A Ga atom (bonded to 4 O; 2.40 Å from the defect) at interstitial H (charge -1; as a hydroxyl; nearest metals Zn at 2.4 Å, Ga at 2.4 Å, Ga at 2.4 Å, Ga at 2.5 Å and Ga at 2.7 Å) in amorphous In-Ga-Zn-O (In:Ga:Zn = 1:4:1) was studied in r²SCAN (remark: not checked against measurements; a learned potential made the glass; metals trap two of the electrons, and in HSE06 such forms are almost never as stable as charge +1; includes a lasting rearrangement of the glass; without the cell's charged background, about 0.2 eV higher per unit of positive charge; with the core hole its sign may differ), where its initial-state Ga 1s binding-energy shift (relative to its element's mean in the defect-free film) equals 0.16 eV and its initial-state Ga 1s binding-energy shift (relative to the same atom without the defect) equals 0.10 eV. Within r²SCAN, a Ga atom (bonded to 6 O; to 4 O without the defect; 3.02 Å from the defect) at an O vacancy holding two H (charge +2; as one H on metal and a hydroxyl; the missing O was bonded to 2 In and 1 Ga; nearest metals Ga at 1.9 Å, In at 2.3 Å, In at 2.4 Å, In at 3.4 Å and Ga at 3.5 Å) in amorphous In-Ga-O with In:Ga = 1:2 (remark: not checked against measurements; a learned potential made the glass; includes a lasting rearrangement of the glass; without the cell's charged background, about 0.2 eV higher per unit of positive charge; with the core hole its sign may differ) is found to have an initial-state Ga 1s binding-energy shift (relative to its element's mean in the defect-free film) of 0.34 eV and an initial-state Ga 1s binding-energy shift (relative to the same atom without the defect) of 0.06 eV.